HSE06 gives interstitial B in alpha-quartz GeO2 [P3121] (in the lowest form on its migration path) (remark: not checked against measurements) a lowest diagonal component of the elastic dipole tensor in its principal axes, for charge state +1 and a Fermi level at the valence band edge (positive if it swells the crystal) of -3.4 eV, a second-largest principal value of the elastic dipole tensor Pij at q = +1 with the Fermi level at the valence band edge (positive sign for expansion) of 0.1 eV and a P1 in the +1 charge state for EF = Ev (elastic dipole principal values ordered P1 ≥ P2 ≥ P3, positive for dilatation of the crystal) of 8.6 eV.
HSE06 gives a Si atom (bonded to 1 N at 1.77 Å and 2 C at 1.90 to 1.91 Å; 0.0 Å from the defect's centre; 0.7 Å into the 4H-SiC from the interface) at a Si dangling bond (backed by two C and one N) (charge 0; spin moment 1 μB; 0.7 Å into the 4H-SiC from the interface) in a stack of nitrided SiO2 on 4H-SiC(11-20) (remark: one small model of the interface) a silicon partial atomic charge (IAO scheme, ground state) of 0.87 e.
PBE0-D3(BJ) on r²SCAN+rVV10 geometries predicts that one H2 molecule in SiO₂ (amorphous, densified) (at one cell's lowest site, centred 3 Å from the nearest atom of the undisturbed glass, closest contact H to O 2.84 Å) (remark: not checked against measurements; the glass is a bond-switching model) has a solution energy (relative to the free gas, negative if bound) of -0.15 eV.
scalar-relativistic PBE0 predicts that an isolated neutral Sc–Ag atom pair (lowest electronic state found, head-on collision, by centre-of-mass energy) (remark: not checked against measurements) has a distance of closest approach at 1000 eV of 0.596 Å and a distance of closest approach at 3000 eV of 0.4078 Å.